formula, symmetry, theory, remark, Sc3Au2Zn4–Sc3Au2Al4 mixing energy (C2/m endmembers as reference) [meV per atom]
Sc3Au2AlZn3, Cm, r2SCAN meta-GGA, doubtful: the cell and its end members may not have kept one structure, -11.03